Cl/Si(100)-(2×1) (1 Cl per dimer atom, then Cl → F at 1.7 nm⁻²), recoil ejection of F from the surface, kick along the outward normal to the F atom, which has 1 F-Si bond to the surface and lies 0.44 Å below the highest atom, 1.18 nm² cell at 0 K, one trajectory after a recoil of 6.889 eV
functional: r²SCAN molecular dynamics
kinetic energy of the F along the normal (at 6.74 fs): 5.21 eV
kinetic energy of the F along the normal (at 14.89 fs): 3.27 eV
kinetic energy of the F along the normal (at 25.29 fs): 1.91 eV
kinetic energy of the F along the normal (at 36.22 fs): 1.26 eV
kinetic energy of the F along the normal (at 52.19 fs): 0.86 eV
kinetic energy of the F along the normal (at 70.47 fs): 0.70 eV

initially clean TiN(100) with 16.8 F atoms added per nm², recoil ejection of F from the surface, kick along the outward normal to the F atom, which has 1 F-Ti bond to the surface and is outermost, 0.71 nm² cell at 0 K, one trajectory after a recoil of 6.123 eV
functional: r²SCAN molecular dynamics
remark: the fragment may still share charge with the slab where its flight was stopped
kinetic energy of the F along the normal (at 7.14 fs): 4.67 eV
kinetic energy of the F along the normal (at 15.72 fs): 3.05 eV
kinetic energy of the F along the normal (at 24.42 fs): 2.14 eV
kinetic energy of the F along the normal (at 36.8 fs): 1.60 eV
kinetic energy of the F along the normal (at 50.74 fs): 1.35 eV